First-principles data

gaseous Hf(OMe)4(OH2) (name: aquatetramethoxohafnium) was studied in ωB97M-V//ωB97X-D3(BJ) (remark: more diffuse functions might bind the anion more; the ion is at best metastable), where its H 1s character of the excess-electron orbital in the relaxed anion equals 16 %, its O 2s character of the excess-electron orbital in the relaxed anion equals 4 %, its excess-electron orbital weight outside the occupied free-atom shells (relaxed anion) equals 72 % and its root-mean-square radius of the excess electron's orbital at the optimized anion geometry equals 4.0 Å.

gaseous HfCl(NH3) (name: amminechlorohafnium) was studied in ωB97M-V//ωB97X-D3(BJ) (remark: a ground state's spin is unsure; more diffuse functions might bind the anion more), where its H 1s character of the excess-electron orbital in the relaxed anion equals 13 %, its N 2s character of the excess-electron orbital in the relaxed anion equals 6 %, its Hf 5d character of the excess-electron orbital in the relaxed anion equals 6 %, its excess-electron orbital weight outside the occupied free-atom shells (relaxed anion) equals 74 % and its root-mean-square radius of the excess electron's orbital at the optimized anion geometry equals 3.8 Å.